First-principles data

Crystal, System, Method, Remark, Result
gas-phase reaction AlCl2(NEtMe) → AlHCl2 + MeN=CHMe, -, PBE0-D3(BJ), not checked against measurements; the saddle lies below the separated products, activation enthalpy at 298 K (one step) 134.9 kJ/mol; activation entropy at 298 K and 1 bar (one step) -11 J/(mol K)
gas-phase reaction MoO2HI → MoO2 + HI, -, PBE0-D3(BJ), not checked against measurements; the saddle lies below the separated products; the products need a change of spin, activation enthalpy at 298 K (one step) 246.0 kJ/mol; activation entropy at 298 K and 1 bar (one step) 19 J/(mol K)
gas-phase reaction B(NiPr2)3 → BH(NiPr2)2 + iPrN=CMe2, -, r2SCAN-D4//PBE0-D3(BJ), not checked against measurements, activation enthalpy at 298 K (one step) 237.8 kJ/mol
gas-phase reaction Pd(hfac)2 + H2 → PdH(hfac) + Hhfac, hfac: hexafluoroacetylacetonato, ωB97M-V, not checked against measurements; the saddle lies below the separated products; oxidative addition wasn't searched, "activation enthalpy at 298 K (one step, from separated reactants) 95.8 kJ/mol; Gibbs energy of activation at 298 K and 1 bar (one step, from separated reactants) 123 kJ/mol; Gibbs energy of activation at 500 K and 1 bar (one step, from separated reactants) 144 kJ/mol; Gibbs energy of activation at 700 K and 1 bar (one step, from separated reactants) 165 kJ/mol; activation entropy at 298 K and 1 bar (one step, from separated reactants) -93 J/(mol K)"
gas-phase reaction B(OEt)3 + NH3 → B(NH2)(OEt)2 + EtOH, -, ωB97M-V//PBE0-D3(BJ), not checked against measurements; the barrier from the reactants' complex may be much higher, "activation enthalpy at 298 K (one step, from separated reactants) 101.8 kJ/mol; Gibbs energy of activation at 298 K and 1 bar (one step, from separated reactants) 147 kJ/mol; Gibbs energy of activation at 500 K and 1 bar (one step, from separated reactants) 178 kJ/mol; Gibbs energy of activation at 700 K and 1 bar (one step, from separated reactants) 209 kJ/mol"
gas-phase reaction SiH2(NMe2)2 + NH3 → SiH2(NH2)(NMe2) + HNMe2, -, ωB97M-V//PBE0-D3(BJ), not checked against measurements; the barrier from the reactants' complex may be much higher, "activation enthalpy at 298 K (one step, from separated reactants) 104.3 kJ/mol; Gibbs energy of activation at 298 K and 1 bar (one step, from separated reactants) 155 kJ/mol; Gibbs energy of activation at 500 K and 1 bar (one step, from separated reactants) 189 kJ/mol; Gibbs energy of activation at 700 K and 1 bar (one step, from separated reactants) 222 kJ/mol"
"SiH3N(CH3)2 + NH2 → SiH2N(CH3)2 + NH3 (abstraction, gas phase)", -, ωB97M-V//ωB97X-D3(BJ), this method missed its lab check on activation energies, "activation enthalpy at 298 K (from separated reactants, doublet path) 13.6 kJ/mol"
gas-phase reaction AlEt3 + H2S → AlEt2(SH) + C2H6, -, ωB97M(2)//PBE0-D3(BJ), not checked against measurements; the barrier from the reactants' complex may be much higher, "activation enthalpy at 298 K (one step, from separated reactants) 15.1 kJ/mol"